First-principles data

ωB97M-V//ωB97X-D3(BJ) predicts that gaseous In(tBu)3 (name: tris(tert-butyl)indium) has a C 2p contribution to the hole orbital after ionisation without geometry relaxation of 61 %, a H 1s contribution to the hole orbital after ionisation without geometry relaxation of 17 %, an In 5p contribution to the hole orbital after ionisation without geometry relaxation of 15 % and an RMS radius of the orbital vacated by vertical ionization of 2.5 Å.
ωB97M-V//ωB97X-D3(BJ) predicts that gaseous SnEt3Cl (name: chlorotriethyltin) has a C 2p contribution to the hole orbital after ionisation without geometry relaxation of 60 %, a Sn 5p contribution to the hole orbital after ionisation without geometry relaxation of 14 %, a H 1s contribution to the hole orbital after ionisation without geometry relaxation of 12 %, a Cl 3p contribution to the hole orbital after ionisation without geometry relaxation of 11 % and an RMS radius of the orbital vacated by vertical ionization of 2.3 Å.
ωB97M-V//ωB97X-D3(BJ) predicts that gaseous InMe2Et (name: ethyldimethylindium) has a C 2p contribution to the hole orbital after ionisation without geometry relaxation of 72 %, a H 1s contribution to the hole orbital after ionisation without geometry relaxation of 11 %, an In 5p contribution to the hole orbital after ionisation without geometry relaxation of 10 % and an RMS radius of the orbital vacated by vertical ionization of 2.1 Å.
ωB97M-V//ωB97X-D3(BJ) predicts that gaseous InCp (name: (cyclopentadienyl)indium) has a C 2p contribution to the hole orbital after ionisation without geometry relaxation of 91 %, an In 5p contribution to the hole orbital after ionisation without geometry relaxation of 6 % and an RMS radius of the orbital vacated by vertical ionization of 1.8 Å.
ωB97M-V//ωB97X-D3(BJ) predicts that gaseous C6H6 (name: benzene) has a C 2p contribution to the hole orbital after ionisation without geometry relaxation of 98 % and an RMS radius of the orbital vacated by vertical ionization of 1.8 Å.
ωB97M-V//ωB97X-D3(BJ) predicts that gaseous PhNHMe (name: N-methylaniline) has a C 2p contribution to the hole orbital after ionisation without geometry relaxation of 61 %, a N 2p contribution to the hole orbital after ionisation without geometry relaxation of 33 % and an RMS radius of the orbital vacated by vertical ionization of 2.1 Å.
ωB97M-V//ωB97X-D3(BJ) gives gaseous Rh(C5Me5)(CO)2 (name: dicarbonyl(pentamethylcyclopentadienyl)rhodium) a C 2p contribution to the hole orbital after ionisation without geometry relaxation of 63 %, a Rh 4d contribution to the hole orbital after ionisation without geometry relaxation of 20 %, an O 2p contribution to the hole orbital after ionisation without geometry relaxation of 8 %, a H 1s contribution to the hole orbital after ionisation without geometry relaxation of 6 % and an RMS radius of the orbital vacated by vertical ionization of 2.3 Å.
ωB97M-V//ωB97X-D3(BJ) gives gaseous CH2Cl (name: chloromethyl radical) a C 2p contribution to the hole orbital after ionisation without geometry relaxation of 73 %, a Cl 3p contribution to the hole orbital after ionisation without geometry relaxation of 24 % and an RMS radius of the orbital vacated by vertical ionization of 1.4 Å.
ωB97M-V//ωB97X-D3(BJ) gives gaseous SnMe3(OSiMe3) (name: trimethyl(trimethylsiloxo)tin) a C 2p contribution to the hole orbital after ionisation without geometry relaxation of 44 %, an O 2p contribution to the hole orbital after ionisation without geometry relaxation of 43 % and an RMS radius of the orbital vacated by vertical ionization of 2.2 Å.
ωB97M-V//ωB97X-D3(BJ) gives gaseous NiH(acac) (name: (acetylacetonato)hydridonickel) (remark: spin-contaminated) a C 2p contribution to the hole orbital after ionisation without geometry relaxation of 55 %, an O 2p contribution to the hole orbital after ionisation without geometry relaxation of 34 %, a H 1s contribution to the hole orbital after ionisation without geometry relaxation of 4 % and an RMS radius of the orbital vacated by vertical ionization of 1.9 Å.
ωB97M-V//ωB97X-D3(BJ) predicts that gaseous Hf(iPr)(OMe)3 (name: isopropyltrimethoxohafnium) has a C 2p contribution to the hole orbital after ionisation without geometry relaxation of 60 %, a H 1s contribution to the hole orbital after ionisation without geometry relaxation of 15 %, a Hf 5d contribution to the hole orbital after ionisation without geometry relaxation of 12 %, a Hf 6s contribution to the hole orbital after ionisation without geometry relaxation of 5 % and an RMS radius of the orbital vacated by vertical ionization of 1.7 Å.
ωB97M-V//ωB97X-D3(BJ) gives gaseous BMe2Et (name: ethyldimethylborane) a C 2p contribution to the hole orbital after ionisation without geometry relaxation of 62 %, a H 1s contribution to the hole orbital after ionisation without geometry relaxation of 19 %, a B 2p contribution to the hole orbital after ionisation without geometry relaxation of 15 % and an RMS radius of the orbital vacated by vertical ionization of 1.9 Å.
ωB97M-V//ωB97X-D3(BJ) gives gaseous ZnMe2(NHMe2) (name: (dimethylamine)dimethylzinc) a C 2p contribution to the hole orbital after ionisation without geometry relaxation of 85 %, a C 2s contribution to the hole orbital after ionisation without geometry relaxation of 7 %, a fraction of the vertically ionized orbital outside the occupied free-atom shells of 5 % and an RMS radius of the orbital vacated by vertical ionization of 2.0 Å.
ωB97M-V//ωB97X-D3(BJ) predicts that gaseous RhCp(CO)(PMe3) (name: carbonyl(cyclopentadienyl)(trimethylphosphine)rhodium) has a C 2p contribution to the hole orbital after ionisation without geometry relaxation of 52 %, a Rh 4d contribution to the hole orbital after ionisation without geometry relaxation of 36 %, an O 2p contribution to the hole orbital after ionisation without geometry relaxation of 6 % and an RMS radius of the orbital vacated by vertical ionization of 2.1 Å.
ωB97M-V//ωB97X-D3(BJ) gives gaseous BMe2(OiPr) (name: isopropoxydimethylborane) a C 2p contribution to the hole orbital after ionisation without geometry relaxation of 47 %, an O 2p contribution to the hole orbital after ionisation without geometry relaxation of 29 %, a H 1s contribution to the hole orbital after ionisation without geometry relaxation of 9 %, a B 2p contribution to the hole orbital after ionisation without geometry relaxation of 8 % and an RMS radius of the orbital vacated by vertical ionization of 1.8 Å.
ωB97M-V//ωB97X-D3(BJ) gives gaseous Zr(CH2tBu)Cl3 (name: trichloro(neopentyl)zirconium) a C 2p contribution to the hole orbital after ionisation without geometry relaxation of 67 %, a Zr 4d contribution to the hole orbital after ionisation without geometry relaxation of 17 %, a H 1s contribution to the hole orbital after ionisation without geometry relaxation of 6 % and an RMS radius of the orbital vacated by vertical ionization of 1.8 Å.
ωB97M-V//ωB97X-D3(BJ) gives gaseous Si(CH2Ph)Cl3 (name: (benzyl)trichlorosilane) a C 2p contribution to the hole orbital after ionisation without geometry relaxation of 92 % and an RMS radius of the orbital vacated by vertical ionization of 2.1 Å.
ωB97M-V//ωB97X-D3(BJ) gives gaseous GaCl2(OSiMe3) (name: dichloro(trimethylsiloxo)gallium) a C 2p contribution to the hole orbital after ionisation without geometry relaxation of 53 %, an O 2p contribution to the hole orbital after ionisation without geometry relaxation of 25 %, a Si 3p contribution to the hole orbital after ionisation without geometry relaxation of 8 %, a H 1s contribution to the hole orbital after ionisation without geometry relaxation of 6 % and an RMS radius of the orbital vacated by vertical ionization of 1.9 Å.